Within r2SCAN, Ga₅AlSb₂As₄ (P1) is found to have an average distance from As to its 4 nearest neighbors of 2.477 angstrom.
Al5PSbAs3 (Cm) was studied in PBEsol, where its average distance from As to its 4 nearest neighbors equals 2.467 angstrom and its average distance from Sb to its 4 nearest neighbors equals 2.624 angstrom.
Al₁₂P₉SbAs₂ (Cm) was studied in r2SCAN, where its average distance from As to its 4 nearest neighbors equals 2.422 angstrom and its average distance from Sb to its 4 nearest neighbors equals 2.584 angstrom.
In₃Al₃AsP₅ (Cm) was studied in r2SCAN, where its average distance from As to its 4 nearest neighbors equals 2.502 angstrom and its average distance from P to its 4 nearest neighbors equals 2.473 angstrom.
In₈Al₂P₆Sb₃As (Pm) was studied in LDA, where its average distance from As to its 4 nearest neighbors equals 2.550 angstrom and its average distance from Sb to its 4 nearest neighbors equals 2.714 angstrom.
Within PBEsol, Ga₂Al₄As₂PSb₃ (Pm) is found to have an average distance from As to its 4 nearest neighbors of 2.498 angstrom and an average distance from P to its 4 nearest neighbors of 2.422 angstrom.
Within PBE, In3Al3AsPSb4 (Cm) is found to have an average distance from As to its 4 nearest neighbors of 2.629 angstrom and an average distance from P to its 4 nearest neighbors of 2.558 angstrom.
Bi₆Sb₂AsPO₈Cl₂ (P1) was studied in PBE, where its average distance from As to its 4 nearest neighbors equals 2.952 angstrom.
Within r2SCAN, In₅GaSb₅As (Cm) is found to have an average distance from As to its 4 nearest neighbors of 2.653 angstrom and an average distance from Sb to its 4 nearest neighbors of 2.807 angstrom.
In₂Ga₂AsP₃ (Fmm2) was studied in PBEsol, where its average distance from As to its 4 nearest neighbors equals 2.529 angstrom.
ordered Ga₀.₇₅Al₀.₂₅As (Pm) was studied in PBEsol, where its average distance from As to its 4 nearest neighbors equals 2.455 angstrom.
Fe₄SbAs₃S₄ (P1) was studied in PBEsol, where its average distance from As to its 4 nearest neighbors equals 2.409 angstrom.